DFT results

Within PBEsol, Ag$_{2}$CoSn$_{3}$Se$_{8}$ [R$\bar{3}$m, no. 166] is found to have an electronic density of states near the Fermi level (within about 0.4 eV) of 0.270 states/eV per atom, a spin polarization P close to the Fermi level of 18.51 % and a largest on-site spin moment of 0.567 μB.

TaNbMoMn [F$\bar{4}$3m, no. 216] was studied in r2SCAN, where its electronic density of states near the Fermi level (within about 0.4 eV) equals 0.686 states/eV per atom.

Within HSE06, a neutral O vacancy in Ti$_{5}$Si$_{3}$O [P6$_{3}$/mcm, no. 193] (36 atoms per supercell) is found to have an electronic density of states near the Fermi level (within about 0.4 eV) of 0.396 states/eV per atom.

Pd$_{2}$CuIn [P4/mmm, no. 123] was studied in HSE06, where its electronic density of states near the Fermi level (within about 0.4 eV) equals 0.203 states/eV per atom.

Within vdW-DF-cx, a S dopant on a Se site (site 2 of 2) in Sc$_{4}$BiAsSe$_{2}$ [P2/m, no. 10] (1 of 8 replaced) is found to have an electronic density of states near the Fermi level (within about 0.4 eV) of 0.451 states/eV per atom.

A Cd dopant on an Ag site in Sc$_{3}$AgIn$_{2}$ [P$\bar{3}$m1, no. 164] (1 of 6 replaced) was studied in r2SCAN+SOC, where its electronic density of states near the Fermi level (within about 0.4 eV) equals 0.737 states/eV per atom.

Within r2SCAN+rVV10, NiZn$_{5}$ [Amm2, no. 38] is found to have an electronic density of states near the Fermi level (within about 0.4 eV) of 0.299 states/eV per atom.

Within AM05, CuGaSnSiO$_{6}$ [R3, no. 146] is found to have an electronic density of states near the Fermi level (within about 0.4 eV) of 0.448 states/eV per atom.